First-principles data

[DFT (PBEsol)] MnP-type PtGe, +3% equibiaxial strain in (001), other strain components zero: density of states within about 0.2 eV of the Fermi level = 0.261 states/eV per atom, energy relative to the unstrained cell = 31.15 meV/atom, mean in-plane stress, positive in tension = 9.451 GPa